First-principles data

Task: estimate the HSE result for V_O + Cl near the interface of a-SiO2 on a-InGaZnO4 (0.3 Å into the a-SiO2 from interface 1) (remark: one site in one model; shallow levels aren't counted).
Answer: stable charge across the gap of amorphous InGaZnO4 1 e

Q: What does HISS give for Ga on Al's site near the interface of amorphous Al2O3 on amorphous InGaZnO4 (0.5 Å into the amorphous Al2O3 from interface 1, at a site bonded to 4 O) (remark: one site in one model; shallow levels aren't counted)?
A: The stable charge across the gap of amorphous InGaZnO4 is 0.00 e.

Task: estimate the HISS result for interstitial H near the interface of amorphous HfO2 on amorphous InGaZnO4 (1.3 Å into the amorphous HfO2 from interface 1, bonded to 1 O at charge +1, bonded to 2 Hf at charge -1) (remark: one site in one model; shallow levels aren't counted).
Answer: stable charge across the gap of amorphous InGaZnO4 1 e